First-principles data

Formula	Space group	System	Functional	Result
BaLaHf2O5	P4/mmm	-	r2SCAN+D3(BJ)-ATM	D(E) averaged from about 0.2 eV below to about 0.2 eV above EF 0.154 states/eV per atom
tetragonal SnCuNi2	I4/mmm	(001) biaxial strain, ε = +1%	r2SCAN	D(E) averaged from about 0.2 eV below to about 0.2 eV above EF 0.570 states/eV per atom; mean magnitude of the group velocity on the Fermi surface 5.271 10⁵ m/s; E_strained − E_unstrained 0.715 meV per atom; mean in-plane stress (negative in compression) 0.340 GPa
hexagonal LaBa3	P-6m2	-	PBEsol	D(E) averaged from about 0.2 eV below to about 0.2 eV above EF 1.465 states/eV per atom; mean magnitude of the group velocity on the Fermi surface 2.173 10⁵ m/s
tetragonal Pt2TiMg	P4/mmm	-	r2SCAN	D(E) averaged from about 0.2 eV below to about 0.2 eV above EF 0.374 states/eV per atom; near-EF spin polarization 28.80 %; maximum local spin moment 0.552 Bohr magnetons; Drude plasma energy ħω_p averaged over directions 4.871 eV; ωp (basal plane) 4.285 eV; c-axis unscreened plasma energy 5.872 eV
cubic InCo	Pm-3m	same cell size and shape as RhIn	PBEsol	D(E) averaged from about 0.2 eV below to about 0.2 eV above EF 0.968 states/eV per atom; mean magnitude of the group velocity on the Fermi surface 3.226 10⁵ m/s; near-EF spin polarization -12.65 %; maximum local spin moment 0.612 Bohr magnetons
Ti6BAs2	P-62m	-	LDA	D(E) averaged from about 0.2 eV below to about 0.2 eV above EF 0.405 states/eV per atom
monoclinic ordered Nb2CSe0.5S0.5Te	Cm	(100) biaxial strain, ε = +0.5%	LDA	D(E) averaged from about 0.2 eV below to about 0.2 eV above EF 0.180 states/eV per atom
cubic InPdAgSc	F-43m	-	optB88-vdW	D(E) averaged from about 0.2 eV below to about 0.2 eV above EF 0.587 states/eV per atom; mean magnitude of the group velocity on the Fermi surface 5.146 10⁵ m/s